## a-In–Ga–Zn–O with cation ratio In:Ga:Zn = 1:3:2, Ga atom (bonded to 4 O; 3.80 Å from the defect) at an O vacancy with one H 3.9 Å away (charge -1; as H on metal; the missing O was bonded to 1 Ga and 3 Zn; the metals nearest to the vacant site are Ga at 1.6 Å, Zn at 1.6 Å, Ga at 2.0 Å, Ga at 3.2 Å and Ga at 3.3 Å)
LAK on r2SCAN geometries results
remark: such values missed their lab check; a learned potential made the glass; it may ionize in a larger cell; metals trap two of the electrons, and in HSE06 such forms are almost never as stable as charge +1; the sign means little, as η is near 1
⁷¹Ga quadrupolar coupling constant C_Q: -17.4 MHz